DFT results

At the r²SCAN level, MgAl2Se4 (P-42m) (remark: without LO-TO splitting) shows a top zone-centre optical mode of 418 cm-1.
According to LDA, In2SbGaAlAs5 (Cm) has a ΔEf of -0.12 eV/atom.
At the PBEsol level, GeSi2 (P-3m1) ((0001)-plane biaxial strain: +1%, cell clamped out of plane) shows a calculated band-gap energy of 0.44 eV.
According to PBEsol, Zr2MnZn3 (R-3m) has a near-Fermi-level density of states (DOS, window half-width ≈ 0.4 eV) of 0.770 states/eV per atom, a shear modulus (VRH average) of 71.29 GPa, an E_Hill of 177.9 GPa, an elastic stiffness constant C11 of 200.2 GPa, an elastic stiffness constant C12 of 75.70 GPa and an elastic stiffness constant C13 of 72.06 GPa.
According to PET-OMat-S (machine-learned potential), NaCaP (F-43m) (remark: without LO-TO splitting) has a top zone-centre optical mode of 224 cm-1.
At the r²SCAN level, Ga2Al2BiSb3 (C2) shows a mean interatomic distance between bismuth and its 4 nearest neighbouring atoms of 2.734 angstrom and a mean interatomic distance between antimony and its 4 nearest neighbouring atoms of 2.672 angstrom.
At the PET-OMAD-S (machine-learned potential) level, Cu3Sn (P63/mmc) (biaxial ε∥ = +2%, (0001) plane) (remark: without LO-TO splitting) shows a top zone-centre optical mode of 222 cm-1.
According to HSE06+D3, yttrium oxyiodide (YOI) (Pmmn) has a calculated band-gap energy of 4.13 eV.
According to PBEsol, Li3MoO3F3 (R3) (-1% biaxial strain in the (0001) plane) has a lowest zone-center optical phonon frequency (negative if imaginary) of 157.2 cm-1, a ⟨ε∞⟩ of 3.027, a directionally averaged long-wavelength refractive index of 1.740 and a Δn (ne − no) of -0.141.
At the DD-RSH-CAM level, NaO (P42/mnm) shows a calculated band-gap energy of 7.01 eV.
According to N12, Ag2Al (P21/m) has a ΔEf of -0.05 eV/atom.
According to r2SCAN+D3(BJ)-ATM, Ba3MoO6 (C2/m) ((001)-plane biaxial strain: +1.5%, cell clamped out of plane) has a ⟨ε∞⟩ of 4.421 and a directionally averaged long-wavelength refractive index of 2.103.
According to PBEsol, RbLiO6 (C2/m) has a V/N of 13.9 Å³ per atom.
At the PBEsol level, MgZr3 (I4/mmm) shows a ρλ along the c-axis of 29.93 10⁻¹⁶ Ω m².
At the HSE06+D3 level, CdI2-type silicon disulfide (biaxial ε∥ = +3%, (0001) plane) shows a lattice parameter along the a axis of 3.355 angstrom, a length of lattice vector c of 5.894 angstrom, a volumetric mass density of 2.665 g/cm3, a mean NN distance of 2.321 angstrom, a minimum first-shell coordination distance d_min of S of 2.321 angstrom and a maximum distance from S to its first-shell neighbors of 2.321 angstrom. In experiments on unstrained SiS2 (Ibam), the density is 2020 kg/m³ (298 K).
According to PBEsol, PdPt2Sb2 (R-3m) (-2% axial strain in the [1-100] direction) has a near-Fermi-level density of states (DOS, window half-width ≈ 0.2 eV) of 0.364 states/eV per atom, a strain energy Es of 1.465 meV atom⁻¹ and a σ (uniaxial, tension positive) of -1.179 GPa.